Calculated properties

We ran HSE06 ΔSCF on r2SCAN geometries on a Zn atom (neighbours O at 1.92, 1.93 and 1.94 Å; H at 1.76 Å; nearest metal Zn at 3.12 Å; 1.76 Å from the defect) at an O vacancy holding two H (charge +2; as one H on metal and a hydroxyl; the missing O was bonded to 2 In, 1 Ga and 1 Zn; nearest metals Zn at 2.0 Å, In at 2.2 Å, In at 2.3 Å, Ga at 2.5 Å and In at 3.4 Å) in amorphous indium gallium zinc oxide with an atomic ratio of In:Ga:Zn = 1:2:1 (remark: not checked against measurements; a learned potential made the glass; without the cell's charged background, about 0.2 eV higher per unit of positive charge) and found that its zinc 2p core-level binding energy minus its mean value in the film without defects is 0.18 eV.